Computed values

- amorphous phase of In-Ga-Zn-O with 3:1:1 cation stoichiometry, In atom (bonded to 5 O; 2.61 Å from the defect) at an O vacancy holding two H (charge +2; as one H on metal and a hydroxyl; the missing O was bonded to 3 In and 1 Zn; nearest metals In at 2.1 Å, In at 2.2 Å, Zn at 2.7 Å, In at 2.7 Å and Zn at 2.9 Å): LAK on r2SCAN geometries (remark: such values missed their lab check, which had only other elements; a learned potential made the glass) indium-115 quadrupolar coupling C_Q -255 MHz
- amorphous In-Ga-Zn oxide (In:Ga:Zn = 3:2:1), In atom (bonded to 6 O; 3.08 Å from the defect) at interstitial H (charge -1; as H on metal; nearest metals In at 1.9 Å, In at 2.2 Å, In at 2.7 Å, In at 2.8 Å and Ga at 2.9 Å): HSE06 on r2SCAN geometries (remark: such values missed their lab check, which had only other elements; a learned potential made the glass; usually not the lowest form at this charge) indium-115 quadrupolar coupling C_Q 177 MHz
- amorphous indium zinc oxide with an atomic In:Zn ratio of 5:1, In atom (bonded to 5 O; to 6 O without the defect; 2.48 Å from the defect) at an O vacancy holding two H (charge +2; as one H on metal and a hydroxyl; the missing O was bonded to 2 In and 1 Zn; nearest metals Zn at 1.8 Å, In at 2.2 Å, In at 2.5 Å, In at 3.4 Å and In at 3.4 Å): DFT (r2SCAN) (remark: such values missed their lab check, which had only other elements; a learned potential made the glass) indium-115 quadrupolar coupling C_Q -257 MHz, electric field gradient asymmetry parameter 0.86
- amorphous indium gallium oxide with an atomic In:Ga ratio of 1:1, In atom (bonded to 6 O; 3.31 Å from the defect) at an O vacancy holding one H (charge +1; as H on metal; the missing O was bonded to 2 In and 1 Ga; nearest metals Ga at 1.7 Å, In at 2.2 Å, In at 2.3 Å, In at 3.6 Å and In at 3.7 Å): LAK on r2SCAN geometries (remark: such values missed their lab check, which had only other elements; a learned potential made the glass) indium-115 quadrupolar coupling C_Q 200 MHz
- amorphous In-Ga oxide (In:Ga = 2:1), In atom (bonded to 6 O; 3.78 Å from the defect) at interstitial H (charge -1; as a hydroxyl; nearest metals Ga at 2.5 Å, In at 2.6 Å, In at 2.7 Å, Ga at 2.8 Å and In at 3.5 Å): HSE06 on r2SCAN geometries (remark: such values missed their lab check, which had only other elements; a learned potential made the glass; it may ionize in a larger cell; metals trap two of the electrons, and in HSE06 such forms are almost never as stable as charge +1) indium-115 quadrupolar coupling C_Q -168 MHz
- amorphous indium zinc oxide with an atomic In:Zn ratio of 1:2, In atom (bonded to 5 O at 2.06 to 2.30 Å), sample 4, generated by quenching, no defect introduced: LAK on r2SCAN geometries (remark: such values missed their lab check, which had only other elements; a learned potential made the glass) indium-115 quadrupolar coupling C_Q 178 MHz
- amorphous phase of In-Ga-Zn-O with 10:1:1 cation stoichiometry, In atom (bonded to 6 O; 3.47 Å from the defect) at an O vacancy with one H 3.6 Å away (charge -1; as H on metal; the missing O was bonded to 3 In and 1 Zn; the metals nearest to the vacant site are In at 1.7 Å, In at 2.0 Å, In at 2.3 Å, In at 3.5 Å and In at 3.9 Å): HSE06 on r2SCAN geometries (remark: such values missed their lab check, which had only other elements; a learned potential made the glass; it may ionize in a larger cell; metals trap two of the electrons, and in HSE06 such forms are almost never as stable as charge +1; the sign means little, as η is near 1) indium-115 quadrupolar coupling C_Q 248 MHz
- amorphous In-Zn oxide (In:Zn = 2:1), In atom (bonded to 5 O; to 6 O without the defect; 2.15 Å from the defect) at an O vacancy (charge +2; the missing O was bonded to 2 In and 1 Zn; nearest metals Zn at 1.5 Å, In at 2.1 Å, Zn at 2.7 Å, In at 2.9 Å and Zn at 3.1 Å): DFT (r2SCAN) (remark: such values missed their lab check, which had only other elements; a learned potential made the glass) indium-115 quadrupolar coupling C_Q -241 MHz, electric field gradient asymmetry parameter 0.87
- amorphous phase of In-Ga-Zn-O with 2:3:1 cation stoichiometry, In atom (bonded to 5 O at 2.07 to 2.18 Å), sample 7, generated by quenching, no defect introduced: r2SCAN with semicore states (remark: such values missed their lab check, which had only other elements; a learned potential made the glass) indium-115 quadrupolar coupling C_Q -154 MHz
- amorphous In2O3, In atom (bonded to 5 O; to 6 O without the defect; 2.57 Å from the defect) at an O vacancy (charge +2; the missing O was bonded to 4 In; nearest metals In at 2.1 Å, In at 2.1 Å, In at 2.6 Å, In at 3.0 Å and In at 3.5 Å): HSE06 on r2SCAN geometries (remark: such values missed their lab check, which had only other elements; a learned potential made the glass) indium-115 quadrupolar coupling C_Q 150 MHz
- amorphous indium gallium oxide with an atomic In:Ga ratio of 1:2, In atom (bonded to 5 O at 2.05 to 2.45 Å), sample 8, generated by quenching, no defect introduced: r2SCAN with semicore states (remark: such values missed their lab check, which had only other elements; a learned potential made the glass) indium-115 quadrupolar coupling C_Q -358 MHz
- amorphous In-Ga-Zn oxide (In:Ga:Zn = 2:1:3), In atom (with a share of the trapped electrons; neighbours O at 2.12, 2.18 and 2.23 Å; nearest metal In at 3.05 Å; 3.04 Å from the defect) at an O vacancy holding one H (charge -1; as H on metal; the missing O was bonded to 2 In and 2 Zn; nearest metals Zn at 1.8 Å, Zn at 1.9 Å, In at 2.4 Å, In at 3.1 Å and Zn at 3.5 Å): HSE06 on r2SCAN geometries (remark: such values missed their lab check, which had only other elements; a learned potential made the glass; the structure isn't a minimum in HSE06; it may ionize in a larger cell; metals trap two of the electrons, and in HSE06 such forms are almost never as stable as charge +1) indium-115 quadrupolar coupling C_Q 338 MHz, electric field gradient asymmetry parameter 0.35
- amorphous indium gallium oxide with an atomic In:Ga ratio of 1:5, In atom (bonded to 6 O; to 5 O without the defect; 2.49 Å from the defect) at an O vacancy (charge +2; the missing O was bonded to 1 In and 2 Ga; nearest metals Ga at 2.1 Å, Ga at 2.4 Å, In at 2.5 Å, Ga at 3.6 Å and Ga at 3.6 Å): LAK on r2SCAN geometries (remark: such values missed their lab check, which had only other elements; a learned potential made the glass; includes a lasting rearrangement of the glass) indium-115 quadrupolar coupling C_Q -272 MHz
- amorphous phase of In-Ga-Zn-O with 5:1:6 cation stoichiometry, In atom (with a share of the trapped electrons; neighbours O at 2.07, 2.16, 2.24 and 2.38 Å; nearest metal In at 2.90 Å; 3.94 Å from the defect) at interstitial H (charge -1; as a hydroxyl; nearest metals Zn at 2.3 Å, Zn at 2.4 Å, Zn at 2.5 Å, In at 2.9 Å and Zn at 2.9 Å): LAK on r2SCAN geometries (remark: such values missed their lab check, which had only other elements; a learned potential made the glass; it may ionize in a larger cell; metals trap two of the electrons, and in HSE06 such forms are almost never as stable as charge +1; includes a lasting rearrangement of the glass) indium-115 quadrupolar coupling C_Q -326 MHz, electric field gradient asymmetry parameter 0.31
- amorphous indium zinc oxide with an atomic In:Zn ratio of 1:3, In atom (bonded to 6 O; to 5 O without the defect; 3.48 Å from the defect) at an O vacancy (charge +2; the missing O was bonded to 3 In and 1 Zn; nearest metals In at 2.0 Å, Zn at 2.3 Å, In at 2.4 Å, In at 2.7 Å and In at 3.5 Å): HSE06 on r2SCAN geometries (remark: such values missed their lab check, which had only other elements; a learned potential made the glass; includes a lasting rearrangement of the glass) indium-115 quadrupolar coupling C_Q -246 MHz
- amorphous indium gallium oxide with an atomic In:Ga ratio of 3:1, In atom (bonded to 6 O; 2.63 Å from the defect) at interstitial H (charge +1; as a hydroxyl; nearest metals Ga at 2.4 Å, In at 2.6 Å, In at 2.7 Å, In at 3.4 Å and In at 3.6 Å): LAK on r2SCAN geometries (remark: such values missed their lab check, which had only other elements; a learned potential made the glass; the sign means little, as η is near 1) indium-115 quadrupolar coupling C_Q 227 MHz